Calculated properties

Compound & Space group & Case & Theory & Remark & Result \\
\hline
HF attack on an InCl$_2$(H$_2$O)-AsH$_2$ cluster representing InAs with In–As bond rupture in aqueous medium & - & explicit solvation by 3 extra H2O, etchant conc. 1 M, alternate mechanism to the lowest found, via initial addition of the new ligand to the metal & PBE0-D3(BJ)/SMD//B3LYP-D4 & this method missed its lab check; the vibrations don't confirm a saddle; the metal has fewer neighbors than in many solids, so may react far more easily than its film; the metal may hold too few waters; ωB97M-V's barriers on metals are below measured ones & Gibbs energy barrier at 25 °C (largest rise from the reactants or any minimum reached first) 69.9 kJ/mol \\
wurtzite AlN & - & substitutional zirconium on the aluminum site adjacent to substitutional titanium on the aluminum site, charge -1, spin 1/2, about Cs symmetry, nucleus: Al with 4 N at 1.84 to 1.90 Å, 3.27 Å from the atom with the most spin, mean of 2 alike & r2SCAN on HSE06 geometries & the ground state is unsure & quadrupole coupling eQVzz/h of ²⁷Al -2.75 MHz; net spin on the atom (in its Voronoi cell) 0.005 electrons \\
bare rutile SnO$_2$(110) & - & ordered monolayer of the phosphonic acid C6H2F5O3P (R-PO(OH)2 → RPO3H* + H*, R = pentafluorophenyl, H* on a surface anion), 3.11 molecules/nm², 2 per cell & r2SCAN+rVV10 on rev-vdW-DF2 geometries & this kind of calculation missed its lab check; sensitive to the slab's thickness; such changes were mostly too negative; protons moved, so the layer isn't quite the equation's product & change in work function on coating (the step in the vacuum level, with no band bending) -0.13 eV \\
dissociation step *Hf(NH$_2$)F → *HfF + *NH$_2$ on the (100) facet of HfN terminated by both Hf and N & - & - & rev-vdW-DF2 & - & Hf-N distance in the transition state (breaking bond) 3.25 Å; magnitude of the transition state's imaginary frequency (rigid slab) 150 cm-1; net Bader charge on the adsorbate in the transition state -0.64 e; zero-point correction to the forward barrier -0.01 eV \\
amorphous oxide of In and Zn in the atomic ratio 2:1 & - & O atom (bonded to 3 In; to 3 In and 1 Zn without the defect; 3.94 Å from the defect) at an O vacancy (charge +2; the missing O was bonded to 3 In and 1 Zn; nearest metals Zn at 2.1 Å, In at 2.4 Å, In at 2.5 Å, In at 3.0 Å and Zn at 3.7 Å) & LAK on r2SCAN geometries & such values missed their lab check; a learned potential made the glass; includes a lasting rearrangement of the glass & quadrupole coupling C_Q of ¹⁷O 4.06 MHz \\
fully NH-covered TiN(111), with NH on the N sites that continue the bulk lattice & - & surface N atom (bonded to H and 3 Ti, and to Al of the adsorbate; 0.2 Å above the adsorbate-free surface's top heavy atom) beside the adsorbed product of the step N-H* + AlMe3 → N-AlMe2* + CH4, 1.08 nm⁻² coverage & PBEsol ΔSCF on r2SCAN+rVV10 geometries & its lab check passed, but had no case like this; an idealized termination; the product may have lower forms & core-level N 1s binding energy (from the Fermi level, calibrated to one measured line) 397.24 eV; core-level N 1s binding-energy shift (relative to the substrate's own line) -0.20 eV \\
MoSi$_2$ & I4/mmm & substitutional gallium on the silicon site, rich limits from the elemental reference phases or the onset of spontaneous vacancy formation, neglecting secondary compound phases & r2SCAN & not checked against measurements; may not be converged with the cell's size & solution energy (Mo-rich, Ga from bulk Ga) -0.24 eV; solution energy (Si-rich, Ga from bulk Ga) 0.46 eV \\
Y_i in amorphous Ta$_2$O$_5$ & - & electron chemical potential at midgap & r2SCAN+rVV10 on r2SCAN geometries & not checked against measurements; a learned potential made the glass & most stable charge state 3 e \\
antipolar Pbca phase of Hf$_{0.75}$Zr$_{0.25}$O$_2$ with 3.12% Ti substitution on the cation sublattice & - & fully relaxed, single Hf$_{23}$Zr$_8$TiO$_{64}$ SQS & r2SCAN & not checked against measurements & shortest edge of the pseudocubic cell 5.007 Å; middle edge of the pseudocubic cell 5.064 Å; longest edge of the pseudocubic cell 5.231 Å \\
PtAl2 & Fm-3m & Ga migration by the vacancy mechanism, on Al's site, paired with a vacancy of Al & r2SCAN & - & Bader charge of Ga (at the transition state) 0.55 e; magnetic moment of Ga (at the transition state) 0 μB; relaxation volume (at the transition state) -3.7 Å³; shortest Ga-Pt distance (at the transition state) 2.55 Å; shortest Ga-Al distance (at the transition state) 2.92 Å \\
zinc-blende GaP & F-43m & substitutional manganese on the gallium site, total magnetic moment 4 μB for q = 0 and 5 μB for q = -1 & DD-r2SCAN & such values missed their lab check & emission width at 0 K (electron capture at charge 0) 0.12 eV; emission width at 0 K (hole capture at charge -1) 0.11 eV \\
Mn-for-Sc substitution at the CSL interface of Al$_3$Sc(111) and Ti-terminated TiN(111) & - & 1 solute per 0.87 nm², 1:4 surface unit cell match, twist angle 0°, TiN strain -3.4% and -3.4% & r2SCAN & this method missed its lab check; an idealized interface, with no sites tried inside the TiN; the conductor would break within itself first & Rice-Wang change in the work of separation per solute atom (negative if embrittling) (solute on the TiN fracture surface) 2.14 eV; change in the work of separation per area (solute on the TiN fracture surface) 0.40 J/m² \\
Si-I & - & bismuth substitutional adjacent to a gold substitutional, charge -1, spin 1/2, about C1 symmetry, nucleus: Bi with 3 Si at 2.62 Å and 1 Au at 2.78 Å, part of the defect, 3.81 Å from the atom with the most spin & HSE06 & the isotropic part lacks core polarization & isotropic ²⁰⁹Bi hyperfine coupling a -162 MHz; axial ²⁰⁹Bi hyperfine coupling b (A∥ = a + 2b) -1.55 MHz \\
amorphous oxide of In and Ga in the atomic ratio 1:1 & - & Ga atom (bonded to 5 O at 1.82 to 2.09 Å), melt-quench model no. 8, without defects & LAK on r2SCAN geometries & such values missed their lab check; a learned potential made the glass & quadrupole coupling C_Q of ⁷¹Ga -14.3 MHz \\
c-BN & - & substitutional magnesium on the boron site adjacent to substitutional beryllium on the boron site, charge -1, spin 1/2, about Cs symmetry, nucleus: Mg with 4 N at 1.82 to 1.85 Å, part of the defect, 1.85 Å from the atom with the most spin & DD-PBE0 on HSE06 geometries & - & quadrupole coupling eQVzz/h of ²⁵Mg 13.5 MHz; net spin on the atom (in its Voronoi cell) 0.034 electrons \\
zinc-blende GaAs & F-43m & substitutional nitrogen on the arsenic site adjacent to a gallium antisite on the arsenic site, charge 0, Cs symmetry, local vibrational mode: the highest of 3 & r2SCAN & the ground state's spin is unsure; a nearby empty level may soften the modes too much; another spin is lower in r2SCAN & isotope shift of the harmonic wavenumber (¹⁵N in place of ¹⁴N at the defect's N) -15.2 cm-1 \\
titanium-doped wurtzite Zn$_{0.67}$Mg$_{0.33}$O (4.17% of the cation sites) with 4.17% compensating cation vacancies & - & fully relaxed, single Zn$_{28}$Mg$_{16}$Ti$_2$O$_{48}$ SQS & r2SCAN+rVV10 & - & density 4.607 g/cm³ \\
Mo(acac)3* → Mo(CH$_3$C(O)CC(CH$_3$)O)(acac)2* + H* step on molybdenum (110) bearing 11.4 adsorbed Si atoms per nm² & - & 1.75 nm² cell, acac: acetylacetonate & RPBE//rev-vdW-DF2 & - & energy of the transition state relative to the gas-phase reactant 1.75 eV \\
wurtzite ZnO & - & substitutional cadmium on the zinc site, lowest formation energy configuration for each q & HSE06 & not checked against measurements & relaxation volume (charge 0) 7.5 Å³; slope of the formation energy with tensile biaxial strain in the (001) plane (charge 0) -76 meV/%; slope of the formation energy with tensile strain under uniaxial stress along [100] (charge 0) -22 meV/% \\
the reaction Al(N(CH3)2)3* → Al(N(CH3)2)2* + N(CH3)2* on Al/Sc-terminated Al3Sc(111) precovered with 15.3 Al per nm² & - & 2.03 nm² cell & harmonic transition-state theory on r2SCAN+rVV10//rev-vdW-DF2 & the same calculation in rev-vdW-DF2 missed its lab check on clean surfaces' barriers; the surface itself rearranges; the layer rearranges into a higher form than its reference, and a lower one may exist; may be too fast, as any rise to the separated fragments isn't counted & log10 of the forward rate constant in s⁻¹ (200 °C) 5.1; log10 of the forward rate constant in s⁻¹ (300 °C) 6.5; log10 of the forward rate constant in s⁻¹ (400 °C) 7.6; log10 of the reaction probability per collision from the gas (300 °C) 0.0 \\
the reaction SiH3Cl* → SiH2Cl* + H* on Ru/Si-terminated CsCl-type RuSi(110) precovered with 14.4 Si per nm² & - & 0.97 nm² cell & harmonic transition-state theory on RPBE//rev-vdW-DF2 & the reactant is unbound in this method, so this means little & log10 of the forward rate constant in s⁻¹ (200 °C) 2.2; log10 of the forward rate constant in s⁻¹ (300 °C) 3.8; log10 of the forward rate constant in s⁻¹ (400 °C) 4.9 \\
the aqueous cleavage of the Si-C bond of SiF3-CH2F (a cluster model of a low-k film, as made or after a plasma) by HF & - & 3 further explicit waters, etchant at 1 mol/L, associative path & LC-ωPBE-D3(BJ)/SMD//B3LYP-D4 & this method missed its lab check & Gibbs energy barrier at 25 °C (largest rise from the reactants or any minimum reached first, even off the path) 130.4 kJ/mol; log10 of the Eyring rate per bond in s⁻¹ (25 °C, 1 mol/L of etchant) -10.0 \\
interstitial H in amorphous In-Ta oxide (In:Ta = 5:1) & - & mean over sites & r2SCAN + transition-state theory & a learned potential made the glass; not checked against measurements & log10 of the lowest-barrier hop's rate per second (charge +1, the proton moves to another O, at 100 °C) 5.6; log10 of the lowest-barrier hop's rate per second (charge +1, the proton moves to another O, at 250 °C) 7.6 \\
aqueous cleavage of the Si-Si bond of SiH(OSiH3)2-SiH3 (a cluster model of silicon's native oxide) by F⁻ with NH4⁺ & - & associative reaction path, 1 M etchant as a preformed complex, 3 added explicit waters & ωB97M-V/C-PCM//B3LYP-D4 & this method missed its lab check & Gibbs energy of the reactant complex relative to the separated reactants (25 °C) 33.8 kJ/mol; Gibbs energy of the first transition state relative to the separated reactants (Si-F forms, 25 °C) 38.6 kJ/mol; Gibbs energy of the first intermediate relative to the separated reactants (adduct, 25 °C) 28.0 kJ/mol; Gibbs energy of the second transition state relative to the separated reactants (Si-Si breaks, 25 °C) 58.4 kJ/mol; Gibbs energy of the second intermediate relative to the separated reactants (with the bond broken and a new group on the center, 25 °C) 37.6 kJ/mol; Gibbs energy of the third transition state relative to the separated reactants (2 H transfers, 25 °C) 52.2 kJ/mol \\